DFT results

Mg₄KSb₃ [P4/mmm, #123], neutral K vacancy (V_{K}), vs. pure elements, 32 atoms/cell | HSE06 hybrid DFT (remark: doubtful: it includes the strain energy of another functional's geometry) | defect formation energy: 2.73 eV
ordered Hf₀.₅Ti₀.₅Si₂ [Pmma, #51], neutral Si on the Ti site (Si_{Ti}), vs. pure elements, 48 atoms/cell | r2SCAN+D3(BJ)-ATM | defect formation energy: 4.88 eV
Rh₂RuTa [P4/mmm, #123], neutral Ru on the Ta site (Ru_{Ta}), vs. pure elements, 32 atoms/cell | DFT (PBEsol) | defect formation energy: 2.43 eV
FePd6Zn5 [C2/m], neutral Zn vacancy (next to 8 Pd and 4 Zn), 24-atom cell, from the pure elements | r2SCAN meta-GGA | defect formation energy: 1.57 eV
CaCu6Sb4 [P3], neutral Cu vacancy (10-fold site), 33-atom cell, from the pure elements | PET-OMat-S (machine-learned potential) | defect formation energy: 0.26 eV
double perovskite InOsCa₂O₆, neutral O vacancy (V_{O}) (next to 1 Os), vs. pure elements, 40 atoms/cell | DFT (PBEsol) (remark: not the ground state) | defect formation energy: 4.33 eV
Ta₃Ba₂NaO₉ [P3̄m1, #164], neutral Ta self-interstitial (Taᵢ), vs. pure elements, 30 atoms/cell | HSE06 hybrid DFT (remark: doubtful: it includes the strain energy of another functional's geometry) | defect formation energy: 6.96 eV
AlNi₉Ge₂ [P4/mmm, #123], neutral Al vacancy (V_{Al}), vs. pure elements, 48 atoms/cell | DFT (PBEsol) | defect formation energy: 4.11 eV
ZnSnO3 [R32], neutral H interstitial, 40-atom cell, from the pure elements | r2SCAN meta-GGA | defect formation energy: 1.33 eV
Ba₆Na₁₆N [Im3̄m, #229], neutral Ba vacancy (V_{Ba}), vs. pure elements, 46 atoms/cell | DFT (PBEsol) | defect formation energy: 0.58 eV
Ga₁₂FeMn [Amm2, #38], neutral Ga vacancy (V_{Ga}) (next to 2 Fe and 9 Ga), vs. pure elements, 28 atoms/cell | r2SCAN+SOC | defect formation energy: 0.15 eV
ordered Hg₀.₂₅Zn₀.₇₅S₀.₂₅Se₀.₇₅ [P1, #1], neutral S on the Se site (S_{Se}) (next to 1 Hg and 3 Zn), vs. pure elements, 32 atoms/cell | r2SCAN meta-GGA | defect formation energy: -0.14 eV